Simulation summary

| Compound | Case | Theory | Remark | Result |
|---|---|---|---|---|
| otherwise hydrogen-covered silicon (110) surface | reaction SnH4(g) → SnH3* + H* (dissociative adsorption) at two bonded surface atoms (bare Si and bare Si), surface supercell of 1.25 nm² | transition-state theory on HSE06-D3(BJ)//r²SCAN+rVV10 with a ωB97M-V cluster correction | r2SCAN+rVV10 missed its lab check on barriers | log k (base 10, s⁻¹) referenced to the adsorbed state, T = 1000 °C 11.6 |
| (101) surface of α-cristobalite SiO₂ with 4.9 Q³ silanols per nm² | reaction O-H* + GeMe4 → O-GeMe3* + CH4 (first ligand exchange), simulation cell of area 1.63 nm² | transition-state theory on HSE06-D3(BJ)//r²SCAN+rVV10 with a ωB97M-V cluster correction | r2SCAN+rVV10 missed its lab check on barriers | decadic logarithm of the unimolecular rate constant (s⁻¹) for reaction of the adsorbed complex at 300 °C -3.3; decadic logarithm of the unimolecular rate constant (s⁻¹) for reaction of the adsorbed complex at 400 °C -1.1 |
| otherwise clean Si₀.₅Ge₀.₅(001)-(2×1) coherently strained to Si (−2.0% strain) | reaction GeH2* → GeH* + H* (decomposition of an adsorbed fragment; the group's H moves to a surface Si atom that is two bonds from its site) bridging the two atoms of one dimer (Si and Si), surface supercell of 2.36 nm² | transition-state theory on r²SCAN+rVV10 | this method missed its lab check on barriers; one random arrangement of the alloy | log10 of k in 1/s for the activated step at a temperature of 400 °C 7.3; log10 of k in 1/s for the activated step at a temperature of 600 °C 8.7; log10 of k in 1/s for the activated step at a temperature of 800 °C 9.5; log10 of k in 1/s for the activated step at a temperature of 1000 °C 10.1 |
| hydroxylated (1̄11) surface of monoclinic HfO₂, bearing 2.3 terminal and 2.3 bridging OH groups per square nanometre | reaction O-Hf(NEtMe)3* → O-Hf(NEtMe)(NMeCHMe)* + HNEtMe (hydrogen transfer between ligands; following O-H* + Hf(NEtMe)4 → O-Hf(NEtMe)3* + HNEtMe; the grafted Hf is bonded to two O of the surface), surface supercell of 1.31 nm² | transition-state theory on r²SCAN+rVV10 | not checked against measurements; the products lie above the transition state | log10 of the rate constant in s⁻¹ from the start of the path at 100 °C -6.9; log10 of the rate constant in s⁻¹ from the start of the path at 200 °C -2.7; log10 of the rate constant in s⁻¹ from the start of the path at 300 °C 0.1; log10 of the rate constant in s⁻¹ from the start of the path at 400 °C 2.0 |
| OH-terminated α-Al₂O₃(0001) with a bridging-OH coverage of 15.3 per nm² | reaction O-H* + AlH3(NEtMe2) → O-AlH2(NEtMe2)* + H2 (first ligand exchange), surface supercell of 1.37 nm² | transition-state theory on r²SCAN+rVV10 | this method missed its lab check on barriers | log k (base 10, s⁻¹) referenced to the adsorbed state, T = 100 °C 5.0; log k (base 10, s⁻¹) referenced to the adsorbed state, T = 200 °C 6.6; log k (base 10, s⁻¹) referenced to the adsorbed state, T = 300 °C 7.7; log k (base 10, s⁻¹) referenced to the adsorbed state, T = 400 °C 8.4 |
| otherwise clean Ge(111)-2×2 with adatoms | reaction Cl* + H* → HCl(g) (recombinative desorption) at an adatom and the nearest rest atom (Ge-Cl and Ge-H), surface supercell of 1.66 nm² | transition-state theory on HSE06-D3(BJ)//r²SCAN+rVV10 | r2SCAN+rVV10 missed its lab check on barriers; the products lie above the transition state | log10 of k in 1/s for the activated step at a temperature of 300 °C 1.9; log10 of k in 1/s for the activated step at a temperature of 400 °C 3.6; log10 of k in 1/s for the activated step at a temperature of 500 °C 4.9 |